DFT results

Task: estimate the GGA-PBEsol result for monoclinic CoNiGeSi in Pm, no. 6 (+1% uniaxial strain along [001]).
Answer: a 5.255 Å, unit-cell parameter b 3.175 Å, c-axis lattice parameter 5.894 Å, ρ_calc 7.373 g/cm^3, average nearest-neighbour interatomic distance 2.285 Å and shortest Ge–neighbor distance in the first coordination shell 2.291 Å

Q: What does HSE06 hybrid DFT give for AlScO3 in Pm-3m?
A: The computed VBM–CBM gap is 2.87 eV.

Task: estimate the DFT-LDA result for rhombohedral Mn₅CuSe₆ in R-3, no. 148 (remark: not the ground state).
Answer: DOS near EF (about ±0.4 eV) 0.650 states/eV per atom, degree of spin polarisation around EF 0.54 % and largest atomic spin magnetic moment 3.962 Bohr magnetons

Q: What does rigid-ion Morse (force field) give for Ba2ZrTiO6 in Fm-3m (+0.5% uniaxial strain along [001])?
A: The mean atomic volume is 13.7 A^3/atom.

Task: estimate the HSE06@PBE result for cubic perovskite CsSrF₃.
Answer: computed VBM–CBM gap 8.52 eV

Q: What does HSE06@PBE give for Ge2Si in I-4m2 (+2% biaxial strain in the (001) plane)?
A: The computed minimum direct energy gap is 0.685 eV.

Q: What does DFT-LDA give for orthorhombic ordered PtSi₀.₅Ge₀.₅ in Pmc2₁, no. 26 (remark: doubtful: it includes the strain energy of another functional's geometry)?
A: The E_f is -0.61 eV atom⁻¹.

Q: What does r2SCAN meta-GGA give for orthorhombic PbGe₇ in Pmm2, no. 25?
A: The DOS near EF (about ±0.2 eV) is 0.043 states/eV per atom.

Task: estimate the GGA-PBE result for TiV3O8 in Pmm2 (remark: doubtful: the cells may differ in a second way, such as a distortion that only some of them made, so their differences needn't come from the stated change).
Answer: ρ_calc 4.469 g/cm^3 and average nearest-neighbour interatomic distance 1.851 Å

Task: estimate the optB88-vdW result for TiPd2Ag in Fm-3m.
Answer: DOS near EF (about ±0.2 eV) 0.962 states/eV per atom and Fermi-surface average of vF 3.590 10⁵ m/s

Task: estimate the rSCAN result for trigonal Ta₂W₂Se₅Te₃ in P3m1, no. 156 (remark: doubtful: it includes the strain energy of another functional's geometry).
Answer: E_f -0.56 eV atom⁻¹

Task: estimate the PBE+D3(BJ) result for trigonal Sn₃S₅Se in P3m1, no. 156 (-2.25% biaxial strain in the (0001) plane).
Answer: a 3.613 Å, c-axis lattice parameter 17.85 Å, ρ_calc 4.900 g/cm^3, average nearest-neighbour interatomic distance 2.579 Å, shortest S–neighbor distance in the first coordination shell 2.567 Å and longest S bond length in the first coordination shell 2.571 Å

Task: estimate the GGA-PBE result for monoclinic ordered TiSi₀.₆₂₅Ge₀.₃₇₅ in Cm, no. 8 (at 8 GPa).
Answer: mean atomic volume 14.7 A^3/atom

Task: estimate the BLYP result for tetragonal SrZrO3 in I4/mcm (+1.6% uniaxial strain along [001], other dimensions held) (remark: doubtful).
Answer: hole conductivity effective mass (directional harmonic mean) 2.507 m_0

Measurements on unstrained ZnO (P63mc) find a hole mass of 0.59 m_e (overall value).
Task: estimate the GGA-PBE result for wurtzite ZnO (on the lattice of MgO).
Answer: hole conductivity effective mass (directional harmonic mean) 0.438 m_0

Task: estimate the GGA-PBEsol result for Ta2NbMoCo8 in P3m1 (+1.6% uniaxial strain along [0001]).
Answer: net spin moment 0.43 μB per atom